First-principles data

1. amorphous InGaZnO4 of low density (4.75 g/cm³), O atom (neighbours Zn at 1.92 Å (which has 4 O), In at 2.00 Å (4 O), In at 2.08 Å (5 O); 2.39 Å from the defect) at an O vacancy (charge +2; the missing O was bonded to 3 In; nearest metals In at 2.4 Å, In at 2.6 Å, In at 2.9 Å, Zn at 3.1 Å and In at 4.0 Å), 1 eV broadening, energy scale calibrated to ZnO's measured peak: r²SCAN with half a core hole (remark: not checked against measurements; a learned potential made the glass) O K-edge XANES peak height (absolute cross section, peak 1 of 2) 1.12 Mb, cross section at the 2nd of 2 maxima in the O K-edge NEXAFS 0.53 Mb
2. amorphous oxide with a metal composition of In:Ga:Zn = 4:1:1, O atom (neighbours In at 2.09 Å (which has 4 O), Zn at 2.22 Å (5 O), In at 2.22 Å (5 O), In at 2.28 Å (6 O)), defect-free quenched configuration #4, spectral broadening 1 eV, measured ZnO peak used as the energy calibration standard: r²SCAN with a full core hole (remark: not checked against measurements; a learned potential made the glass) O K-edge XANES peak height (absolute cross section, peak 1 of 2) 1.21 Mb, cross section at the 2nd of 2 maxima in the O K-edge NEXAFS 0.33 Mb
3. amorphous oxide with a metal composition of In:Ga:Zn = 3:1:2, O atom (neighbours Zn at 1.96 Å (which has 4 O), In at 2.07 Å (5 O), In at 2.34 Å (6 O)), defect-free quenched configuration #3, spectral broadening 1 eV, measured ZnO peak used as the energy calibration standard: r²SCAN with a full core hole (remark: not checked against measurements; a learned potential made the glass) O K-edge XANES peak height (absolute cross section, peak 1 of 3) 0.81 Mb, cross section at the 2nd of 3 maxima in the O K-edge NEXAFS 0.90 Mb, O K-edge NEXAFS cross section at the 3rd of 3 maxima 0.41 Mb
4. non-crystalline In-Zn oxide of metal composition In:Zn = 1:3, O atom (neighbours Zn at 1.92 Å (which has 3 O), Zn at 2.05 Å (4 O), Zn at 2.06 Å (4 O), In at 2.18 Å (5 O); 2.78 Å from the defect) at an O vacancy (charge +2; the missing O was bonded to 4 Zn; nearest metals Zn at 2.4 Å, Zn at 2.5 Å, Zn at 2.5 Å, Zn at 2.6 Å and Zn at 2.8 Å), broadening of 1 eV, energy axis shifted so the ZnO peak matches experiment: r²SCAN with half a core hole (remark: not checked against measurements; a learned potential made the glass) O K-edge XANES peak height (absolute cross section, peak 1 of 4) 1.13 Mb, cross section at the 2nd of 4 maxima in the O K-edge NEXAFS 0.61 Mb, O K-edge NEXAFS cross section at the 3rd of 4 maxima 0.52 Mb, cross section at the 4th of 4 maxima in the O K-edge XANES 0.56 Mb
5. amorphous oxide with a metal composition of In:Ga:Zn = 1:3:6, O atom (neighbours Ga at 1.78 Å (which has 4 O), Ga at 1.80 Å (4 O), Zn at 2.16 Å (5 O)), defect-free quenched configuration #2, spectral broadening 1 eV, measured ZnO peak used as the energy calibration standard: r²SCAN with half a core hole (remark: not checked against measurements; a learned potential made the glass) O K-edge XANES peak height (absolute cross section, peak 1 of 5) 0.77 Mb, cross section at the 2nd of 5 maxima in the O K-edge NEXAFS 1.05 Mb, O K-edge NEXAFS cross section at the 3rd of 5 maxima 1.07 Mb, cross section at the 4th of 5 maxima in the O K-edge XANES 0.51 Mb, cross section at the 5th of 5 maxima in the O K-edge XANES 0.56 Mb
6. amorphous oxide with a metal composition of In:Ga:Zn = 10:1:1, O atom (neighbours In at 2.12 Å (which has 5 O), In at 2.14 Å (5 O), In at 2.20 Å (5 O), Zn at 2.32 Å (5 O)), defect-free quenched configuration #1, spectral broadening 1 eV, measured ZnO peak used as the energy calibration standard: LAK with a full core hole on r²SCAN geometries (remark: not checked against measurements; a learned potential made the glass) O K-edge XANES peak height (absolute cross section, peak 1 of 2) 1.09 Mb, cross section at the 2nd of 2 maxima in the O K-edge NEXAFS 0.79 Mb